Computed values

crystal; system; theory; remark; smallest-magnitude principal value of the ⁷³Ge hyperfine tensor [MHz]; ⁷³Ge A-tensor principal component (second largest in magnitude) [MHz]; ⁷³Ge A-tensor eigenvalue of largest magnitude [MHz]
Ge (germanium); N-O pair (N_Ge–Oᵢ), at the measured lattice, charge 0, spin 1/2, about C1 symmetry, nucleus: Ge with 4 Ge at 2.45 Å, 4.03 Å from the atom with the most spin, the higher in isotropic coupling's size of 2 such; hybrid DFT (HSE06); the isotropic part lacks core polarization; -13.2; -13.7; -19.1